{"compound": "an extra C atom in amorphous Ti42C17N41", "system": "in one cell, at the highest saddle of the easiest endless path, with nearby atoms N 1.37, Ti 2.12, Ti 2.16, Ti 2.68 Å away", "method": "r²SCAN", "remark": "a learned potential made the glass", "imaginary vibrational frequency of C in the fixed host (lowest of three modes) [cm⁻¹]": 35, "vibrational frequency of C in the fixed host (middle of three modes) [cm⁻¹]": 594, "vibrational frequency of C in the fixed host (highest of three modes) [cm⁻¹]": 762}